First-principles data

r2SCAN+rVV10 gives the reaction NH3 → NH2* + H* (dissociative adsorption) on clean GaAs(110) (1.35 nm² cell) an interatomic distance of the newly created H-As bond in the reaction product of 1.54 angstrom and an interatomic distance of the newly created N-Ga bond in the reaction product of 1.82 angstrom.

r2SCAN+rVV10 gives the reaction H2(g) → H* + H* (dissociative adsorption) at the two atoms of one dimer (bare As and bare As) on clean InAs(001)-(2×4)β2 (the dimer is a top one, 2.96 nm² cell) a final-state H–As bond length (shorter of the two bonds formed) of 1.51 angstrom and a length of the longer of the two newly formed H–As bonds in the product of 1.53 angstrom.